First-principles data

1. cubic SiC (3C, F-43m) doped with 7.6×10²⁰ cm⁻³ In (1.56% of the Si sites), periodic array of neutral dopants, at the undoped r2SCAN lattice, no spin-orbit coupling: r²SCAN (remark: not checked against measurements; its carriers are neither clearly free nor bound) shift of the conduction band edge on doping (aligned at the host's cores) 0.054 eV, spectral weight kept by the conduction band edge 98 %, share of the conduction band edge on In 1.5 %, spin splitting of the conduction band edge (minority minus majority) 0.003 eV
2. cubic SiC (3C, F-43m) doped with 7.6×10²⁰ cm⁻³ B (1.56% of the C sites), periodic array of neutral dopants, at the undoped r2SCAN lattice, no spin-orbit coupling: LAK on r2SCAN geometries (remark: not checked against measurements; its carriers are neither clearly free nor bound) shift of the conduction band edge on doping (aligned at the host's cores) 0.032 eV, spectral weight kept by the conduction band edge 100 %, share of the conduction band edge on B 0.4 %, spin splitting of the conduction band edge (minority minus majority) -0.001 eV
3. InGaZnO4 (R3m) with Se on 6.25% of the O sites (3.1×10²¹ cm⁻³), crystal with Ga and Zn in separate layers, periodic array of neutral dopants, site beside 1 Ga and 3 Zn, at the undoped r2SCAN lattice, site symmetry 3m, no spin-orbit coupling: LAK on r2SCAN geometries (remark: not checked against measurements; another form is close in energy, and other methods may prefer it) shift of the conduction band edge on doping (aligned at the host's cores) 0.164 eV, spectral weight kept by the conduction band edge 92 %, share of the conduction band edge on Se 2.5 %
4. 2H-MoSe₂ (space group P63/mmc) with N replacing 2.08% of the Se atoms (6.7×10²⁰ cm⁻³), bulk layered crystal, periodic array of neutral dopants, at the undoped r2SCAN+rVV10 lattice, no spin-orbit coupling: LAK on r2SCAN+rVV10 geometries (remark: not checked against measurements; its carriers are neither clearly free nor bound) shift of the conduction band edge on doping (aligned at the host's cores) 0.062 eV, spectral weight kept by the conduction band edge 92 %, share of the conduction band edge on N 0.3 %, spin splitting of the conduction band edge (minority minus majority) 0.020 eV
5. N-doped 3C-SiC (F-43m) with 3.7% of the Si sites substituted (1.8×10²¹ cm⁻³), periodic array of neutral dopants, at the undoped r2SCAN lattice, site symmetry 3m, no spin-orbit coupling: LAK on r2SCAN geometries (remark: not checked against measurements) shift of the conduction band edge on doping (aligned at the host's cores) 0.115 eV, spectral weight kept by the conduction band edge 86 %, share of the conduction band edge on N 5.8 %, spin splitting of the conduction band edge (minority minus majority) -0.126 eV
6. B-doped 4H-SiC (P6₃mc, 1.3×10²¹ cm⁻³, 2.78% of C sites substituted), periodic array of neutral dopants, site beside 4 Si (quasi-cubic), at the undoped r2SCAN lattice, site symmetry 3m, no spin-orbit coupling: TASK on r2SCAN geometries (remark: not checked against measurements; another form is close in energy, and other methods may prefer it; its carriers are neither clearly free nor bound) shift of the conduction band edge on doping (aligned at the host's cores) 0.085 eV, spectral weight kept by the conduction band edge 99 %, share of the conduction band edge on B 1.0 %, spin splitting of the conduction band edge (minority minus majority) 0.008 eV
7. InGaZnO4 (R3m) with Al on 25% of the Zn sites (3.1×10²¹ cm⁻³), crystal with Ga and Zn in separate layers, periodic array of neutral dopants, at the undoped r2SCAN lattice, no spin-orbit coupling: LAK on r2SCAN geometries (remark: not checked against measurements) shift of the conduction band edge on doping (aligned at the host's cores) -0.076 eV, spectral weight kept by the conduction band edge 99 %, share of the conduction band edge on Al 1.6 %
8. heavily doped InGaZnO₄ (R3m) in which 3.1×10²¹ boron atoms per cm³ replace 25% of the gallium atoms, crystal with Ga and Zn in separate layers, periodic array of neutral dopants, at the undoped r2SCAN lattice, site symmetry 3m, no spin-orbit coupling: HSE06 on r2SCAN geometries (remark: not checked against measurements) shift of the conduction band edge on doping (aligned at the host's cores) -0.087 eV, spectral weight kept by the conduction band edge 81 %, share of the conduction band edge on B 2.6 %
9. Bi-doped 3C-SiC (F-43m) with 6.25% of the C sites substituted (3.0×10²¹ cm⁻³), periodic array of neutral dopants, at the undoped r2SCAN lattice, no spin-orbit coupling: TASK on r2SCAN geometries (remark: not checked against measurements) shift of the conduction band edge on doping (aligned at the host's cores) -0.311 eV, spectral weight kept by the conduction band edge 93 %, share of the conduction band edge on Bi 5.9 %